- bare Al(111), N atom (bonded to 2 C and Ti; one of 2 alike) of intact adsorbed Ti(NMe2)4, coverage 0.91 per nm²: PBEsol ΔSCF on r2SCAN+rVV10 geometries (remark: not checked against measurements; partly dissociated, with a bond stretched by over 18%; the hole is probably overscreened in this small cell) N 1s BE shift vs. N bonded to 2 C and Ti in Ti(NMe2)4(g) (adsorbate-free surface WF added) -0.37 eV
- the product complex of the gas-phase ligand exchange Ir(acac)3 + BH3 → IrH(acac)2 + BH2OC(CH3)(CHC(CH3)(O)), singlet; acac: acetylacetonate: PBE0-D3(BJ)//ωB97X-D3(BJ) (remark: not checked against measurements) H(298 K) − ΣH(free reactants, 298 K) -152.8 kJ/mol
- iridium monosilicide (Pnma, orthorhombic), Cl bound to the Ir vacancy, Cl next to 4 Si and 1 Ir: r2SCAN+rVV10 on rescaled r2SCAN geometries (remark: not checked against measurements; the small cell strains the interstitial, raising its energy) binding energy of interstitial chlorine to the vacancy excluding ZPE (positive for attraction) 3.44 eV, E_b(Cl–vacancy) for interstitial Cl (positive = bound, incl. r²SCAN ZPE) 3.46 eV
- amorphous In-Ga-Zn-O (In:Ga:Zn = 1:4:1), Zn atom (bonded to 4 O; 3.37 Å from the defect) at interstitial H (charge +1; as a hydroxyl; nearest metals Ga at 2.4 Å, Zn at 2.5 Å, In at 2.6 Å, In at 2.8 Å and Zn at 3.4 Å): HSE06 on r2SCAN geometries (remark: such values missed their lab check; a learned potential made the glass) ⁶⁷Zn NMR quadrupolar coupling parameter C_Q 30.4 MHz
- Re migration along the Σ5 (310)[001] symmetric tilt grain boundary in fcc Ir: r2SCAN meta-GGA (remark: this method missed its lab check) E_m of the Re–vacancy complex on Ir sites, ∥ [001] 1.79 eV, E_m of the Re–vacancy complex on Ir sites, ∥ [1-30] 2.28 eV, Re interstitial/interstitialcy migration energy, [001] direction 0.80 eV
- solid V(C11H16N)2 (C11H16N has SMILES CN1CCC(c2ccc[cH-]2)CC1), molecular crystal, space group P-1, 2 formula units per primitive cell: rev-vdW-DF2 (remark: this method missed its lab check on differences between like compounds; this functional's sublimation energies depend on the pseudopotentials) electronic energy change on sublimation (no vibrational terms) 155.8 kJ/mol, sublimation enthalpy at 298 K, estimated as the static lattice energy magnitude minus 2RT 150.8 kJ/mol, energy cost of breaking up the lattice into free molecules without geometry relaxation 164.8 kJ/mol, ΔE_intra (crystal conformation → relaxed gas-phase conformation) -9.0 kJ/mol
- single H atom inserted into amorphous Ru37Ta37N26, mean over cells, without zero-point energy: RPBE on rescaled r2SCAN geometries (remark: not checked against measurements; a learned potential made the glass) solution energy E_sol at the lowest-energy site (per atom, referenced to H2 gas) -0.14 eV
- beta-gallium(III) oxide (C2/m, monoclinic), (Ti_Ga + H_i) complex, charge +1, spin 1/2, on the Ga site with 6 O at a mean 2.00 Å, about C1 symmetry, nucleus: Ga with 6 O at 1.93 to 2.09 Å, 3.04 Å from the atom with the most spin: PBEsol on HSE06 geometries ⁶⁹Ga quadrupolar coupling constant C_Q 8.63 MHz, net spin within the atom's Voronoi cell 0.015 electrons
- bare Co(0001), surface Co atom (bonded to 9 Co, and to I of the adsorbate; level with the adsorbate-free surface's top heavy atom; one of 7 alike) beside intact adsorbed HfI4, coverage 1.19 per nm²: r2SCAN+rVV10 shortest Co–Co bond length 2.40 angstrom, longest Co-Co bond distance 2.49 angstrom, surface–adsorbate Co–I bond length 2.86 angstrom
- L10 TiAl(101) / 7.2 O atoms per nm² / L10 TiAl(101) junction, listed from the bottom up, close-packed rows parallel, the two leads aligned: LDA + Landauer transport (remark: the same calculation in r2SCAN missed its lab check on sharp joins of pure metals; an idealized interface; its magnetic state is unsure) spin-up RA product 3.92 fΩ m², AR_↓ 3.92 fΩ m²
- clean h-La2O3(0001) surface, ordered monolayer of the carboxylic acid C9H18O2 (R-COOH → RCOO* + H*, R = octyl, H* on a surface anion), 4.99 molecules per nm², 2 per cell: rev-vdW-DF2 (remark: not checked against measurements; includes a rearrangement of the surface) reaction energy per molecule relative to the uncoated surface and gas-phase molecules (negative = favorable) -2.21 eV, monolayer formation energy per unit area from the uncoated surface and the gas (negative if favourable) -11.0 eV/nm²
- fluorinated C-type Y2O3(111), 9.3 F per nm², etch step *YF3 + *O + HF(g) + HF(g) → *YF3-F + *O-H + HF(g) (HF splitting its H-F bond over YF3 and O, with a second HF as the proton's relay), 1.94 nm² cell: rev-vdW-DF2//r2SCAN+rVV10 (remark: not checked against measurements; the surface has many forms, and lower ones may exist) energy barrier from the adsorbed reactants to the transition state 0.97 eV, ΔE_TS vs. isolated reactants -0.37 eV, reverse activation energy relative to the adsorbed products 0.50 eV
- reaction MoCp(CO)2(NO)* + O* → Mo(cyclo[CCHCHCHCH])(CO)2(NO)* + OH* on Mo(321): harmonic transition-state theory on RPBE//rev-vdW-DF2 (remark: an adsorbate's ring lies on the surface, and has nearly left its metal) log10 of the reverse rate constant in s⁻¹ at 300 °C, per site at unit coverages -2.7
- rutile GeO2 (P42/mnm), Co on Ge's site, net spin 1 μB at charge 0 and 0 μB at charge -1: DD-r2SCAN (remark: a lower electronic state was found; such barriers missed their lab check, and real ones can be far lower) classical barrier for electron capture at charge state 0 (configuration-coordinate diagram) 2.33 eV, hole capture barrier E_b (classical, CCD, initial charge state q = -1) 0.24 eV, ΔE_b for h⁺ capture (Marcus), initial charge state -1 0.22 eV
- missing O atom near the interface of SiO2 on a relaxed Si0.25Ge0.75(001) substrate, 0.1 Å into the Si0.25Ge0.75 from interface 1, total charge 0, reaction: Si-Si + HF → Si-F + H-Si: HISS + transition-state theory with a kT/h prefactor (remark: one path at one site in one model; an end point may not be fully relaxed; not checked against measurements) lg(k_f/s⁻¹), ZPE-corrected, at 125 °C -10.9, lg(k_f/s⁻¹), ZPE-corrected, at 400 °C -1.0, log10 of the ZPE-corrected reverse rate constant in s⁻¹ at 125 °C -11.7, log10 of the ZPE-corrected reverse rate constant in s⁻¹ at 400 °C -1.4
- atomic Ru adsorbed on Ru/Si-terminated CsCl-type RuSi(110) precovered with 14.4 Ru per nm², 0.97 nm² cell: RPBE//rev-vdW-DF2 (remark: the same calculation in rev-vdW-DF2 missed its lab check on clean surfaces; the surface itself rearranges; the program warned about an electronic state) formation energy relative to the Ru bulk phase -0.11 eV, change in adsorption energy relative to the clean surface (positive = weaker binding) -1.74 eV